Calculated properties

Calculations on the gas-phase ion-pair formation e⁻ + NbFCl2 → NbCl2⁺ + F⁻ + e⁻ with r²SCAN-D4//ωB97X-D3(BJ) (remark: not checked against measurements) yield a thermochemical threshold energy at 0 K of 10.60 eV. With PBEsol + Landauer transport, we obtain for Si at the Σ5 (310)[001] symmetric tilt grain boundary in fcc Cu (solute in place of Cu, solute density per area 2.47 nm⁻²) (remark: the same calculation in r2SCAN missed its lab check on pure metals' clean boundaries; may not be converged) a specific resistance added to the clean boundary's of 0.102 fΩ m², a specific resistance of 0.253 fΩ m², a mean electron reflection probability of 22.5 % and a Landauer conductance per area of 0.8890 ×10¹⁵ S/m². With r²SCAN+rVV10, we obtain for substrate-free 1L h-BN with one adsorbed Ni atom (remark: not checked against measurements) a formation energy when neutral (from fcc Ni) of 4.19 eV. Calculations on a polar Pca2_1 Hf0.5Zr0.5O2(001) slab between the (0001) faces of two zirconium electrodes shorted together (single-domain ordered-alloy slab with 8 cation planes, hexagonal close-packed zirconium strained to match it, abrupt contacts, P = 0 for cubic fluorite) with RPBE on r²SCAN+rVV10 geometries (remark: the same calculation in HSE06 missed its lab check; the electrode is strained by up to 6.6%; an electrode reconstructed) yield an electron barrier (interface that the polarization points away from) of 0.76 eV, an electron barrier (interface that the polarization points toward) of 1.20 eV, a hole barrier (interface that the polarization points away from) of 3.39 eV and a hole barrier (interface that the polarization points toward) of 2.95 eV. Calculations on Ge at a substitutional site in Al in Fm-3m with RPBE + defect scattering theory yield a residual resistivity in the dilute limit of 0.735 μΩ cm per at.%. Calculations on an In atom (bonded to 5 O; 3.50 Å from the defect) at an O vacancy holding two H (charge 0; as two H on metals; the missing O was bonded to 1 In and 3 Zn; nearest metals Zn at 1.9 Å, Zn at 2.1 Å, In at 2.1 Å, Zn at 2.8 Å and Zn at 3.3 Å) in amorphous In-Ga-Zn oxide (In:Ga:Zn = 3:1:1) with DFT-r2SCAN (remark: not checked against measurements; a learned potential made the glass; with the core hole its sign may differ) yield an initial-state In 1s binding-energy shift (relative to its element's mean in the defect-free film) of 0.28 eV and an initial-state In 1s binding-energy shift (relative to the same atom without the defect) of -0.09 eV. With HSE06 on r²SCAN geometries, we obtain for an O atom (bonded to 1 In and 2 Ga; 2.93 Å from the defect) at interstitial H (charge -1; as H on metal; nearest metals Ga at 1.6 Å, Ga at 2.2 Å, In at 2.2 Å, Ga at 2.8 Å and Zn at 3.0 Å) in a-InGaZnO4 cooled at a rate of 270 × 10¹² K/s (remark: such values missed their lab check; a learned potential made the glass; usually not the lowest form at this charge) a quadrupole coupling C_Q of ¹⁷O of 5.42 MHz. With r²SCAN+rVV10, we obtain for the reaction GeCl4(g) → GeCl3* + Cl* (dissociative adsorption) at the two atoms of one dimer (bare Ge and bare Ge) on 2×1-reconstructed Si(001), otherwise H-terminated (cell cross-section 2.36 nm² parallel to the surface) (remark: this method missed its lab check on barriers) an activation barrier (from the adsorbed state) of 0.19 eV, a transition-state energy (relative to the separated reactants) of -0.25 eV, a reverse barrier of 2.32 eV and an overall barrier (largest rise from any state to a later one) of 0.19 eV. With a collision-limit estimate on ωB97M(2)//PBE0-D3(BJ), we obtain for the gas-phase reaction InH2Cl → InHCl + H (remark: not checked against measurements) a log10 of an upper bound on the high-pressure rate constant in s⁻¹ (200 °C) of -15.3, a log10 of an upper bound on the high-pressure rate constant in s⁻¹ (300 °C) of -9.7 and a log10 of an upper bound on the high-pressure rate constant in s⁻¹ (400 °C) of -5.7. With DFT-r2SCAN, we obtain for Mn diffusion by exchange with a vacancy in TiC in Fm-3m (C sublattice, paired with V_C, rich limits at the elemental references or the onset of spontaneous vacancy formation, other compounds not considered) (remark: this method missed its lab check; a lower path may be missing; diffusion in real samples may be far faster) an activation energy of diffusion with equilibrium vacancies (Ti-rich) of 1.78 eV and an activation energy of diffusion with equilibrium vacancies (C-rich) of 2.58 eV. Calculations on the CHCO* fragmentation step giving CH* + CO* on an Mo(110) slab with harmonic transition-state theory on r²SCAN+rVV10//rev-vdW-DF2 (remark: the same calculation in rev-vdW-DF2 missed its lab check on barriers) yield a log10 of the forward rate constant in s⁻¹ (200 °C) of 5.6, a log10 of the forward rate constant in s⁻¹ (300 °C) of 7.0, a log10 of the forward rate constant in s⁻¹ (400 °C) of 7.9 and a log10 of the backward rate constant in s⁻¹ (300 °C, per site at unit coverages) of 2.7. Calculations on an O atom (bonded to 3 In; 3.72 Å from the defect) at an O vacancy (charge +2; the missing O was bonded to 3 In; nearest metals In at 1.7 Å, In at 2.3 Å, In at 2.4 Å, In at 3.1 Å and In at 3.3 Å) in amorphous indium gallium zinc oxide with an atomic ratio of In:Ga:Zn = 10:1:1 with LAK on r²SCAN geometries (remark: such values missed their lab check; a learned potential made the glass; includes a lasting rearrangement of the glass) yield a quadrupole coupling C_Q of ¹⁷O of 4.89 MHz.